According to DFT-PBEsol, ordered ScNbSn0.75Ge0.25 (I4mm, tetragonal) has a lowest optical phonon at the zone centre (negative if imaginary) of 80.09 cm⁻¹.
According to DFT-r2SCAN, HfTiAgCu (P4mm, tetragonal) has a density of states within about 0.2 eV of the Fermi level of 0.558 states/eV per atom, a mean Fermi velocity of 4.067 10⁵ m/s, a Drude plasma energy (mean over directions) of 4.180 eV, a Drude plasma energy (in the basal plane) of 4.425 eV, a Drude plasma energy (along c) of 3.641 eV and a resistivity times mean free path, ρλ (mean over directions) of 12.87 10⁻¹⁶ Ω m².
At the DFT-PBEsol level, YZrCu2 (Fm-3m) shows a bulk modulus of 99 GPa.
According to DFT-r2SCAN, WMoPtAl (F-43m, cubic) (on the lattice of WMoNiAl) has a lowest optical phonon at the zone centre (negative if imaginary) of 159.0 cm⁻¹.
At the DFT-r2SCAN level, SrAu (R-3m, rhombohedral) shows a lowest optical phonon at the zone centre (negative if imaginary) of 35.46 cm⁻¹.
At the M11-L level, MgZn2S2Se (P3m1, trigonal) shows a hole mass (harmonic mean over directions) of 0.469 m_e.
At the DFT-PBEsol level, LuAg2GaS4 (I-4, tetragonal) shows a lowest optical phonon at the zone centre (negative if imaginary) of 27.32 cm⁻¹, a mean electronic relative permittivity of 6.649 and a long-wavelength refractive index (mean over directions) of 2.579.
At the DFT-PBEsol level, MoNiSi (Imma, orthorhombic) shows an electron-phonon coupling constant λ of 0.454 and an electrons' mean free path at 300 K of 3.760 nm.
At the DFT-r2SCAN level, Au3Ni (P6_3/mmc, hexagonal) shows a density of states within about 0.2 eV of the Fermi level of 0.577 states/eV per atom.
At the PET-OMAD-S (machine-learned potential) level, cubic double perovskite strontium aluminum tantalate shows a volume of 11.7 Å³ per atom.
At the RPA@r2SCAN level, YSi2TaO8 (I-4m2, tetragonal) shows an energy of formation of -3.22 eV per atom.
At the DFT-r2SCAN level, IrCu8 (I4/mmm, tetragonal) (remark: without LO-TO splitting) shows a top optical phonon of 242 cm⁻¹.